Compound  Space group  Functional  Volume [Å³/atom]
K9Co7O16  P2, #3  hybrid DFT (HSE06)  16